Computed values

crystal, system, functional, remark, infrared intensity per cell for polarization perpendicular to the surface [km/mol]
α-cristobalite SiO2(101) with 4.9 single silanols per nm², "band of the O-H stretch of weakly hydrogen-bonded OH bonded to Hf and Si (one mode per cell) at the reacting site after the step O-Hf(OMe)3* + H2S → O-Hf(OMe)2(SH)* + MeOH (earlier: Hf(OMe)4 monomer binds at O-H and loses OMe as MeOH), 1.6 nm² cell", GGA-PBEsol, not checked against measurements; the product may have lower forms, 19